DFT results

According to PET-OMAD-S (machine-learned potential), a Sn dopant on a Ga site in Sc2ZrGa2 (P4/mbm) (sublattice concentration 1/12) has a substitution energy E_sub of -0.2 eV.
According to PBEsol, the neutral Ge vacancy in ordered Si0.5Ge0.5O2 (Cmmm) (24-site supercell) (remark: doubtful: the moment doesn't fit the electron count, so bands are partly filled on this k-mesh) has a total magnetic moment per cell of 3.096 Bohr magnetons and a maximum local spin moment of 0.525 Bohr magnetons.
According to HSE06, the (100) surface of Hf2AgZn2 (P4/mbm) (10.0 Å film) has a calculated band gap E_g of 0.0 eV.
According to HSE06, a Fe dopant on a Ru site in RuSn2 (I4/mcm) (x_Fe = 25%) has a density of electronic states g(E) within roughly 0.4 eV on either side of the Fermi level of 0.301 states/eV per atom, a spin polarisation near the Fermi level of -12.06 %, a total magnetic moment per cell of 2.98 Bohr magnetons and a maximum local spin moment of 3.042 Bohr magnetons.